Calculated properties

At the HISS level, a defect complex of an O vacancy and 2 N substituted for 2 adjoining O in the vicinity of the a-SiO2–a-InGaZnO4 interface (structural model 2) (6.6 Å into the amorphous InGaZnO4 from interface 1) (remark: one site in one model; a metastable level in HSE06; involves a charge at which two N have bonded as N2 or its anion; the defect moves or rebonds away from this site; includes a wider rearrangement of the stack; an unsure charge correction; the same calculation in HSE06 missed its lab check) shows a thermodynamic transition level ε(+3/+2) relative to the valence band maximum of amorphous InGaZnO4 of 2.07 eV.
At the HISS level, V_O plus 2 N replacing 2 neighboring O, near the a-Al2O3/a-InGaZnO4 heterointerface (0.7 Å into the amorphous InGaZnO4 from interface 2) (remark: one site in one model; a metastable level in HSE06; involves a charge at which two N have bonded as N2 or its anion; the defect moves or rebonds away from this site; includes a wider rearrangement of the stack; the same calculation in HSE06 missed its lab check) shows a thermodynamic transition level ε(+2/+1) relative to the valence band maximum of amorphous InGaZnO4 of 2.16 eV.
At the TASK level, C substituting for O near the a-HfO2/a-InGaZnO4 interface (0.9 Å into the amorphous InGaZnO4 from interface 1) (remark: one site in one model; one charge is only metastable; the glass itself may hold the carrier; includes a wider rearrangement of the stack; the same calculation in HSE06 missed its lab check) shows a thermodynamic transition level ε(+4/+2) relative to the valence band maximum of amorphous InGaZnO4 of 2.84 eV, a thermodynamic transition level ε(+2/0) relative to the valence band maximum of amorphous InGaZnO4 of 3.05 eV, a thermodynamic transition level ε(+1/0) relative to the valence band maximum of amorphous InGaZnO4 of 2.55 eV and a thermodynamic transition level ε(0/-1) relative to the valence band maximum of amorphous InGaZnO4 of 2.49 eV.